The recoil ejection of O from the surface of bare m-ZrO$_2$(-111) surface (50° off-normal (outward) kick at a random open azimuth on the outermost O atom, 2-fold O-Zr bonded to the surface, 1.33 nm² surface cell at 0 K) was studied in PBEsol on r2SCAN geometries (remark: not checked against measurements), where its energy to remove a neutral O atom to infinity without relaxation equals 9.85 eV. Ti_Co at the coincidence interface of B20 CoSi(001) with O-terminated α-quartz SiO$_2$(0001) (substituting for Co 0.7 Å from the interface plane, one solute atom per 1.54 nm², matched at 8:7 surface cells, rotated by 0°, SiO$_2$ strained by 2.9% and 1.8%) was studied in r2SCAN (remark: not checked against measurements; an idealized interface, with no sites tried inside the SiO2; the partner has distorted; r2SCAN probably overstates its magnetism; the host has moments that may be an artifact; the interface was relaxed in a higher electronic state), where its segregation energy from substitutional solution in the CoSi bulk (negative when the solute is bound) equals -1.64 eV. Within HSE06, C on Ga's site with added H near the interface of Al2O3 on GaN(0001) (5.9 Å inside GaN from interface 1, Al$_2$O$_3$/GaN on the (0001) Ga face) (remark: one site in one model; the passivant doesn't stay bonded at the defect) is found to have a total spin magnetization in charge state +1 of 1 Bohr magnetons and a largest atomic Hirshfeld spin population, on C, charge state +1 of 0.45 Bohr magnetons. Within RPBE on rescaled r2SCAN geometries, an isolated 1.66 nm thick (101) slab of IrSi (Pnma, No. 62) (24 atomic layers thick, terminated on each side by Ir 0.21 Å above the next Si plane before relaxation, current in the [10-1] direction at 300 K) (remark: not checked against measurements; functionals differ widely on its moments) is found to have a width-normalised Sharvin conductance G$_{Sh}$/W of 5.04 G₀/nm, a conductance per unit cross-section in the ballistic limit of 0.233 ×10¹⁵ S/m², a (G$_{bal}$/A)/(G$_{bal}$/A)_bulk of 0.872 and an electrical conductivity normalized to the bulk value for the same constant relaxation time of 0.719. Within r2SCAN, an O atom (bonded to 3 Ga; 2.83 Å from the defect) at an O vacancy with one H 2.5 Å away (charge -1; as H on metal; the missing O was bonded to 1 In and 2 Zn; the metals nearest to the vacant site are Zn at 1.2 Å, In at 1.9 Å, Zn at 2.8 Å, Ga at 3.1 Å and Ga at 3.4 Å) in reduced-density amorphous InGaZnO$_4$ (ρ = 5.24 g cm⁻³) (remark: such values missed their lab check; a learned potential made the glass; metals trap two of the electrons, and in HSE06 such forms are almost never as stable as charge +1) is found to have a ¹⁷O quadrupolar coupling constant C_Q of 5.43 MHz and an EFG asymmetry parameter η of 0.07. A manganese interstitial in cubic GaSb was studied in HSE06 (remark: an unsure finite-size correction; a lower state may be missing; spin-orbit coupling matters here, and is left out; less sure for a partly filled d or f shell; this method missed its lab check), where its charge-state transition level (2+/+) referenced to the VBM equals 0.60 eV and its charge-state transition level (2+/+) under the CBM equals 0.28 eV. Within RPBE//rev-vdW-DF2, Sc(Me-amd)3 adsorbed on Al/Sc-terminated Al3Sc(111) precovered with 2.0 Me-amd per nm² (2.03 nm² cell, Me-amd: N,N'-dimethylacetamidinate) (remark: the same calculation in rev-vdW-DF2 missed its lab check on clean surfaces; it binds differently on the clean surface) is found to have a weakening of adsorption relative to the clean surface (positive if weaker) of 0.29 eV. Within HSE06-D3(BJ)//r2SCAN+rVV10, the reaction Hf(NMe2)2* + F* + HNMe2(g) → Hf(NMe2)3* + HF(g) at a top Hf atom (originally bonded to 6 F) on HfF$_4$ (-111) (1.78 nm² supercell) (remark: not checked against measurements; a state may be metastable) is found to have a reaction energy of the ligand's uptake of 1.13 eV. Within HSE06, a defect pair of a sulfur substitutional and a zinc substitutional in diamond cubic Si (global-minimum configuration found for each charge state) (remark: a charge isn't stable at this strain) is found to have a thermodynamic transition level +1/0 above the valence band edge for +2% biaxial strain on (001), in the most stable defect orientation of -0.045 eV. Within binary-encounter-Bethe (BEB) theory on G0W0 levels//ωB97X-D3(BJ), gaseous SF4Br (name: bromotetrafluorosulfur) (remark: this method missed its lab check; a species has a lower, rearranged form) is found to have a peak total electron-impact ionisation cross-section of 11.1 Å². A zinc atom occupying a cadmium lattice site in sphalerite-type CdTe (global-minimum configuration found for each charge state) was studied in HSE06 (remark: not checked against measurements), where its V$_{rel}$ (q = 0) equals -13.9 Å³, its dE_f/dε for biaxial strain in the (001) plane, tension positive, q = 0 equals 24 meV/% and its slope of defect formation energy vs. axial tensile strain, uniaxial stress in the [110] direction, q = 0 equals 12 meV/%. An iron atom occupying an indium lattice site in zinc-blende InP (charge -1, spin 2, about D2d symmetry, nucleus: In with 4 P at 2.54 to 2.57 Å, 4.12 Å from the atom with the most spin, mean of 4 alike) was studied in DD-PBE0 on HSE06 geometries (remark: the isotropic part lacks core polarization), where its isotropic part of the ¹¹⁵In hyperfine interaction equals 29.2 MHz and its anisotropic ¹¹⁵In hyperfine interaction constant b (A∥ = a + 2b) equals 1.58 MHz. Within HSE06 on r2SCAN geometries, As-core undissociated 60° dislocation with Cr on the Ga site, in AsGa (F-43m, No. 216) (Burgers vector 1/2⟨110⟩, line along ⟨110⟩, glide plane (111), core structure: glide set, with a 5/7 ring and a single period, one defect per 16.0 Å of line) (remark: the same calculation in r2SCAN missed its lab check in Si) is found to have a defect–dislocation binding energy at E$_F$ = E$_V$ + 0.17 eV, positive for attraction of 0.97 eV and a defect–dislocation binding energy at E$_F$ = E$_V$ + 1.08 eV, positive for attraction of 0.78 eV. the gas-phase reaction MoF$_5$ + CH$_3$OH → Mo(CH$_3$O)F$_4$ + HF was studied in ωB97X-D3(BJ), where its entropy of the doublet transition state relative to the separated reactants at 298 K and 1 bar equals -173.2 J/(mol K) and its zero-point energy of the doublet transition state relative to the separated reactants equals -2.1 kJ mol⁻¹. in-plane Sn diffusion at the Cu(111)/TiN(111) coincidence interface (Ti-terminated TiN) (commensurate 4:3 interface supercell, rotated 30°, TiN strained -2.4%/-2.4%) was studied in r2SCAN (remark: this method missed its lab check; an idealized interface), where its E(substitutional Sn) − E(most stable Sn state there) equals 0.00 eV and its substitutional tin–copper vacancy pair energy relative to the most stable tin state there equals 0.37 eV. Within PBEsol ΔSCF on r2SCAN+rVV10 geometries, an I atom (bonded to Ti of the surface) of reacted SiH2I2 (split into FH2ISi (with F from the slab, with no bond to the surface) and I (on Ti)) on fluorinated anatase TiO2(101), with 5.2 terminal F and 5.2 bridging F per nm² (coverage 0.86 per nm²) (remark: not checked against measurements; other products may be lower) is found to have an I 3d5/2 core-level shift (CLS) from the line of I bound to Si in gas-phase SiH$_2$I$_2$ of -1.03 eV. Within PBEsol, the band of the rock of CH3 bonded to Zn (2 modes per cell) at the reacting site after the step Zn(CH3)2(g) + H* → ZnCH3* + CH4(g) (at a surface P atom; with one H on each dimer) on In$_{0.5}$Ga$_{0.5}$P(001)-(2×2):H (1.3 nm² surface cell) (remark: not checked against measurements; the product may have lower forms) is found to have an out-of-plane IR intensity per cell of 4.8 km/mol. Within BEEF-vdW on rescaled rev-vdW-DF2 geometries, a layer of atomic F on the ferromagnetic Co(0001) surface (10.5 at./nm² of F) (remark: the same calculation in rev-vdW-DF2 missed its lab check on pure metals; metastable, as a structure with another adatom moved lies lower) is found to have a mean adsorption energy per F atom, F taken from gaseous HF minus ½ H$_2$, negative if exothermic of -0.39 eV. Within HSE06, a platinum atom occupying an antimony lattice site in BiSbTe$_3$ (P2/m, No. 10) (alloy with ordered site occupancies) is found to have a shortest Pt–Te bond length, q = +1 of 2.71 Å, a magnitude of the Pt displacement from its lattice site for defect charge +1 of 0.28 Å, a shortest Pt–Te bond length, q = -1 of 2.65 Å and a magnitude of the Pt displacement from its lattice site for defect charge -1 of 0.28 Å. the elementary step MoO$_2$Br$_2$* → MoO$_2$Br* + Br* on CO-covered Mo(110) with 10.7 preadsorbed CO per nm² (supercell area of 1.12 nm²) was studied in harmonic transition-state theory on r2SCAN+rVV10//rev-vdW-DF2 (remark: the same calculation in rev-vdW-DF2 missed its lab check on clean surfaces' barriers; the saddle has no imaginary mode on a rigid slab; any barrier to entering the layer is left out; may be too fast, as any rise to the separated fragments isn't counted), where its log10 of the reactive uptake coefficient at 300 °C, excluding site blocking by the layer equals 0.0. Within r2SCAN+rVV10, a Rh self-adatom on Rh(111) in the presence of 0.25 ML S (remark: this method missed its lab check on metal adatoms; the program warned about an electronic state; the slab's magnetism may be an artefact; the added element's arrangement is assumed) is found to have an energy of adsorption from the free atom (negative for stable adsorption) of -4.811 eV. Within rev-vdW-DF2, the loss of one O atom from adsorbed HCHO to the Ru(0001) surface, leaving CH$_2$* and O*, at a fluorine precoverage of 11.8 atoms per nm² (supercell area of 1.02 nm²) (remark: not checked against measurements) is found to have a ΔE$_r$ (each adsorbed species calculated separately) of 0.62 eV. Within scalar-relativistic CCSD(T), the lanthanum–lead neutral-atom pair in isolation (most stable electronic state found, E = 0 for the dissociated atoms) (remark: not checked against measurements; lacks spin-orbit coupling, which matters here) is found to have a potential energy of interaction with the atoms 2.2 Å apart of 2.355 eV, a potential energy of interaction with the atoms 2.4 Å apart of -0.188 eV and a potential energy of interaction with the atoms 2.6 Å apart of -1.253 eV. Within PBE0-D3(BJ)/SMD//B3LYP-D4 with 12 explicit outer waters, the aqueous equilibrium [Co(H2O)6]³⁺ + Br⁻ ⇌ [CoBr(H2O)5]²⁺ + H2O (remark: the same calculation in ωB97M-V/SMD missed its lab check; the method's mean absolute error on like measurements is 3.3 log units; a species may have a lower form) is found to have a log10 of the stability constant at 25 °C of 0.1. The reaction Al-O + HBr → Al-Br + H-O of one molecule with one Al-O bond in amorphous Al3O3N (at one 1.93 Å bond picked for a low product, with the attacked Al bonded to 5 O, and the leaving O to 3 Al at angles of 113° and 124° to the bond) was studied in PBE0-D3(BJ) on r2SCAN+rVV10 geometries (remark: a learned potential made the glass; the molecule falls apart with no barrier), where its calculated cell bandgap at the Γ point after the reaction equals 5.84 eV. An O atom (bonded to 3 Ga; 2.71 Å from the defect) at an O vacancy with one H 2.3 Å away (charge -1; as H on metal; the missing O was bonded to 2 Ga and 1 Zn; the metals nearest to the vacant site are Zn at 1.2 Å, Ga at 1.7 Å, Ga at 2.5 Å, Ga at 3.0 Å and Ga at 3.1 Å) in amorphous oxide of Ga and Zn in the atomic ratio 2:1 was studied in LAK on r2SCAN geometries (remark: such values missed their lab check; a learned potential made the glass; metals trap two of the electrons), where its ¹⁷O quadrupolar coupling constant C_Q equals 5.58 MHz. an extra Ir atom in OSG (SiCOH) in which one quarter of the bridges are CH$_2$ (average of the lowest-energy sites of the cells) was studied in r2SCAN+rVV10 on r2SCAN geometries (remark: not checked against measurements; the glass is a bond-switching model; an electronic state is unsure; inside a band), where its charge-state transition level (3+/2+) referenced to the VBM equals -0.96 eV and its charge-state transition level (2+/+) referenced to the VBM equals -0.79 eV. Within RPBE//rev-vdW-DF2, CH$_3$CH(CH$_3$)NCHCH(ads) on NiAl(100) with Al termination (remark: the same calculation in rev-vdW-DF2 missed its lab check) is found to have a ΔE$_f$ (vs. CH$_4$(g), NH$_3$(g), H$_2$(g)) of 4.27 eV. A Zn atom (bonded to 4 O; 3.75 Å from the defect) at an O vacancy (charge +2; the missing O was bonded to 1 In and 3 Zn; nearest metals Zn at 1.8 Å, Zn at 2.0 Å, In at 2.7 Å, Zn at 2.7 Å and In at 3.3 Å) in amorphous oxide of In and Zn in the atomic ratio 2:1 was studied in HSE06 on r2SCAN geometries (remark: such values missed their lab check; a learned potential made the glass), where its ⁶⁷Zn NMR quadrupolar coupling parameter C_Q equals -24.6 MHz. A defect pair of an aluminum atom occupying a hafnium lattice site and an indium atom occupying a hafnium lattice site in monoclinic HfO$_2$ (P2$_1$/c, No. 14) (charge -1, spin 1/2, about C1 symmetry, nucleus: Hf with 7 O at 2.04 to 2.25 Å, 6.69 Å from the atom with the most spin) was studied in PBEsol on HSE06 geometries (remark: this charge is never the stable one), where its Voronoi spin population of the atom equals 0.001 electrons. the P_Cu substitutional defect at the Σ5(210)[001] STGB in fcc Cu (GB coverage of one P atom per 0.14 nm², uniaxial strain along the GB normal at 0 K with no lateral strain, 30-site bicrystal supercell, shortest dimension 3.6 Å, 12 Å between GBs, zero strain at the solute-free bicrystal length, positive in tension) was studied in RPBE (remark: not fully relaxed), where its normal stress σ at a strain of 12% equals 7.5 GPa and its normal stress σ at a strain of 21% equals 5.2 GPa. Within r2SCAN+rVV10, the reaction N-Ta(NMe2)4* + H → N-Ta(NMe2)3(NMeCH2)* + H2 (hydrogen abstraction by a radical; following N-H* + Ta(NMe2)5 → N-Ta(NMe2)4* + HNMe2; the grafted Ta is bonded to one N of the surface) on θ-TaN(0001) terminated by a full layer of NH at the sites of the next N layer (0.89 nm² supercell) is found to have a zero-point vibrational energy (ZPVE) correction to the barrier height, measured from the adsorbed state of -0.06 eV.